When boron replacing gallium next to a gallium vacancy defect in GaN (total magnetic moment 2 μB for q = +1 and 3 μB for q = 0) is calculated with HISS (remark: the same atoms are lower as another defect; may be a broken-symmetry spin state; the spin is unsure; other motions may carry the capture; such barriers missed their lab check, and real ones can be far lower), the E_b (Marcus), electron capture, q = +1 is 1.63 eV.
When chromium replacing hafnium in baddeleyite-type HfO2 (total magnetic moment 3 μB for q = -1 and 4 μB for q = -2) is calculated with DD-r2SCAN (remark: one vibration describes it poorly; such barriers missed their lab check, and real ones can be far lower), the E_b (Marcus), electron capture, q = -1 is 0.01 eV.
When an oxygen–silicon divacancy in low quartz (SiO2) (spin state with total moment 0 μB for defect charge +2 and 1 μB for defect charge +1, metastable form of the defect at charge +2) is calculated with r2SCAN (remark: a lower electronic state was found; it has rearranged away from the named sites; one charge is never the lowest (negative U); an unsure charge correction; the carrier changes its orbital on the way; one vibration describes it poorly; less sure for a partly filled level; one charge would lose its carrier to a band; from an extrapolated curve; such barriers missed their lab check, and real ones can be far lower), the activation barrier for capture of a hole at charge +1, Marcus model is 1.05 eV.
We ran DD-r2SCAN on interstitial carbon in beta-Si3N4 (spin state with total moment 1 μB for defect charge -1 and 0 μB for defect charge -2, metastable form of the defect at charge -1) (remark: other motions may carry the capture; such barriers missed their lab check, and real ones can be far lower) and found that its E_b (Marcus), electron capture, q = -1 is 0.58 eV.
When interstitial nitrogen in Si (spin state with total moment 1 μB for defect charge 0 and 0 μB for defect charge -1, metastable form of the defect at charge 0) is calculated with DD-r2SCAN (remark: such barriers missed their lab check, and real ones can be far lower), the E_b (Marcus), electron capture, q = 0 is 0.86 eV.
We ran DD-r2SCAN on silver replacing gallium in ZnGaInO4 (P2/m, #10) (cation-ordered structure, total magnetic moment 1 μB for q = +1 and 0 μB for q = 0) (remark: such barriers missed their lab check, and real ones can be far lower) and found that its E_b (Marcus), electron capture, q = +1 is 1.17 eV, its classical barrier to hole trapping by the defect in charge state 0, from configuration-coordinate curves is 0.00 eV and its activation barrier for capture of a hole at charge 0, Marcus model is 0.00 eV.
When calcium replacing silicon in 4H-SiC (at the k site of Si, total magnetic moment 2 μ_B for q = 0 and 1 μ_B for q = -1) is calculated with DD-r2SCAN (remark: the spin is unsure; such barriers missed their lab check, and real ones can be far lower), the E_b (Marcus), electron capture, q = 0 is 2.00 eV and the activation barrier for capture of a hole at charge -1, Marcus model is 0.42 eV.
When niobium replacing silicon in zinc blende SiGe (atomically ordered alloy, net magnetization 1 μB/cell (q = 0), 2 μB/cell (q = -1)) is calculated with HSE06 (remark: such barriers missed their lab check, and real ones can be far lower), the activation barrier for capture of a hole at charge -1, Marcus model is 1.37 eV.